[MACE-MPA-0 (machine-learned potential)] CaZnO2 [R-3m]: lowest optical phonon at the zone centre (negative if imaginary) = 83.08 cm⁻¹